alpha-Al2O3 (R-3c), Zr on Al's site, in its lowest form at each charge by DFT-r2SCAN (remark: not checked against measurements) -> lowest principal value of the elastic dipole (positive if it expands the crystal) (charge +1, Fermi level at the valence band top) 15.9 eV, middle principal value of the elastic dipole (positive if it expands the crystal) (charge +1, Fermi level at the valence band top) 15.9 eV, highest principal value of the elastic dipole (positive if it expands the crystal) (charge +1, Fermi level at the valence band top) 18.6 eV
the gas-phase dissociative ionization e⁻ + Ir(CO)(PMe3) → Ir(CO) + PMe3⁺ + 2 e⁻ by B2GP-PLYP-D3(BJ)//ωB97X-D3(BJ) (remark: not checked against measurements) -> thermochemical threshold energy at 0 K 10.19 eV
sudburyite (PdSb) (P63/mmc), r2SCAN structure by PBEsol + Boltzmann transport with a constant mean free path (remark: the same calculation in r2SCAN missed its lab check) -> apparent carrier density from the size of the mean Hall coefficient at 295 K 6.07 ×10²² cm⁻³, Hall mobility at 295 K per nm of mean free path 1.01 cm²/(V s)
gas-phase reaction AlEt3 → AlHEt2 + C2H4 by r2SCAN-D4//PBE0-D3(BJ) (remark: the same calculation in ωB97M-V missed its lab check; the saddle lies below the separated products) -> activation enthalpy at 298 K (one step) 105.6 kJ/mol
the reaction Mo(CH2CHCH2)Cp(CO)2* + O* → Mo(cyclo[CCHCHCHCH])(CH2CHCH2)(CO)2* + OH* on Mo(321) by rev-vdW-DF2 (remark: this method puts whole depositions too far uphill) -> reaction energy (each species adsorbed separately) -0.13 eV
gaseous TiEt(NMe2)3 by PBE0-D3(BJ) -> Ti-C distance (centre to ligand) 2.112 Å, Ti-N distance (centre to ligand) 1.889 Å, intrinsic atomic orbital charge on the central Ti 1.31 e, Bader charge on the central Ti 2.05 e
4H-SiC (P63mc), As on Si's site, in its lowest form at each charge by DD-r2SCAN (remark: not checked against measurements) -> relaxation volume (charge +1, Fermi level at the valence band top) 1.9 Å³, relaxation volume (charge +1, Fermi level at the conduction band bottom) 2.3 Å³, slope of the formation energy with tensile biaxial strain in the (001) plane (charge +1, Fermi level at the valence band top) -81 meV/%, slope of the formation energy with tensile strain under uniaxial stress along [100] (charge +1, Fermi level at the valence band top) -32 meV/%
carbon adatom on the (110) surface of tungsten by r2SCAN+rVV10//rev-vdW-DF2 (remark: the same calculation in rev-vdW-DF2 missed its lab check) -> formation energy (against CH4(g) and H2(g)) 0.68 eV
CH₃CH₂C/Co(0001) by optB88-vdW//rev-vdW-DF2 (remark: the same calculation in rev-vdW-DF2 missed its lab check) -> formation energy (against CH4(g) and H2(g)) 1.85 eV
H-transfer step from adsorbed CCCHCHO to the Cu(111) surface, CCCHCHO* → CCCHCO* + H* by harmonic transition-state theory on rev-vdW-DF2 (remark: this method missed its lab check on barriers) -> log10 of the forward rate constant in s⁻¹ (200 °C) 3.3, log10 of the forward rate constant in s⁻¹ (300 °C) 5.1, log10 of the forward rate constant in s⁻¹ (400 °C) 6.4, log10 of the backward rate constant in s⁻¹ (300 °C, per site at unit coverages) 11.2
alpha-quartz SiO2 (P3221), interstitial F, charge 0, spin 1/2, about C1 symmetry, nucleus: Si with 4 O at 1.61 to 1.62 Å, 6.52 Å from the atom with the most spin by DD-PBE0 on HSE06 geometries (remark: the isotropic part lacks core polarization) -> isotropic ²⁹Si hyperfine coupling a -0.87 MHz, axial ²⁹Si hyperfine coupling b (A∥ = a + 2b) -0.17 MHz
surface reaction CCHOH* + O* ⟶ CCHO* + OH* on the Ru(0001) slab by harmonic transition-state theory on r2SCAN+rVV10//rev-vdW-DF2 (remark: the same calculation in rev-vdW-DF2 missed its lab check on barriers) -> log10 of the forward rate constant in s⁻¹ (200 °C, per site at unit coverages) 7.5, log10 of the forward rate constant in s⁻¹ (300 °C, per site at unit coverages) 8.6, log10 of the forward rate constant in s⁻¹ (400 °C, per site at unit coverages) 9.4